Simulation summary

α-oxygen (O) was studied in BEEF-vdW (remark: doubtful: it relaxed to a cell whose proportions differ from the given one's by over 8%), where its volume equals 19 Å³/atom.

Within SOGGA11, Sr₂ZnPBi (space group #36) (at 4 GPa) is found to have a volume of 28 Å³/atom.